Computed values

Ti substituting for Si at the coincidence interface of Si-terminated CoSi2(111) with Ti(0001), 1 solute per 0.86 nm², 7:12 surface unit cell match, twist angle 10.9°, Ti strain -2.2% and -2.2% by r2SCAN meta-GGA (remark: not checked against measurements; an idealized interface, with no sites tried inside the Ti; the partner has distorted; the fracture surfaces are metastable; the host has moments that may be an artifact; the interface was relaxed in a higher electronic state; the conductor would break within itself first) → E_seg,FS (substitutional site in bulk CoSi2, solute on the CoSi2 fracture surface, negative if favourable) -0.27 eV